Q: What does PBEsol ΔSCF on r2SCAN+rVV10 geometries give for a Cl atom (in ClZr; bonded to Zr) of the adsorbed product of the step O-H* + (O)2ZrCl2* → (O)3ZrCl* + HCl (earlier: ZrCl4 binds at O-H and loses Cl as HCl, then the grafted group loses Cl as HCl to another O-H) on OH-terminated amorphous SiO2 (4.1 OH nm⁻²) (0.69 nm⁻² coverage) (remark: not checked against measurements; one small patch, and a learned potential made the glass; the surface is metastable, as it has a lower form; the product may have lower forms)?
A: The chemical shift ΔEb of the chlorine 2p3/2 binding energy relative to chlorine bonded to zirconium in ZrCl4 vapour is -0.97 eV.

Task: estimate the HSE06 ΔSCF on r2SCAN+rVV10 geometries result for a Cl atom (bonded to Hf; Cl-Hf 2.35 Å) of intact adsorbed HfCl4 on bare amorphous Al2O3 (coverage 0.90 per nm²) (remark: not checked against measurements; one small patch, and a learned potential made the glass; at best metastable, as a reacted form is lower).
Answer: chemical shift ΔEb of the chlorine 2p3/2 binding energy relative to chlorine bonded to hafnium in HfCl4 vapour -2.04 eV

Task: estimate the r2SCAN ΔSCF on r2SCAN+rVV10 geometries result for a Cl atom (bonded to Ru of the surface) of reacted SOCl2 (split into OS (on Ru) and 2 × Cl (on Ru)) on O(2×2)/Ru(0001) surface with hcp-site O at 1/4 ML coverage (0.99 nm⁻² coverage) (remark: not checked against measurements; other products may be lower).
Answer: Cl 2p3/2 BE shift (after adding the work function of the surface without adsorbates, reference: Cl attached to S in SOCl2 vapor) -4.24 eV, Cl 2p3/2 initial-state shift vs. S-bound Cl in SOCl2(g), adsorbate-free surface work function added -1.36 eV and final-state relaxation contribution to the Cl 2p3/2 chemical shift from chlorine bonded to sulfur in the free SOCl2 molecule, vacuum-referenced by adding the adsorbate-free surface's work function -2.88 eV

Task: estimate the HSE06 ΔSCF on r2SCAN+rVV10 geometries result for a Cl atom (in BCl2; bonded to B, and to Hf of the surface) of reacted BCl3 (split into BCl2 (on Hf and O) and Cl (on Hf)) on bare monoclinic HfO2(001) (coverage 0.95 per nm²) (remark: not checked against measurements; the surface is metastable, as it has a lower form; other products may be lower).
Answer: chemical shift ΔEb of the chlorine 2p3/2 binding energy relative to chlorine bonded to boron in BCl3 vapour -1.66 eV